In2PdF6 in Fm-3m, no. 225
functional: r²SCAN
directionally averaged hole effective mass (harmonic mean): 1.692 m0

AlSbO4 in Cmmm, no. 65
functional: HSE
lattice constant a: 6.276 angstrom
b: 6.455 angstrom
lattice parameter c: 3.006 angstrom
theoretical density: 5.802 g/cm³
average nearest-neighbour interatomic distance: 1.927 angstrom
avg. distance from Sb to its 6 NNs: 1.971 angstrom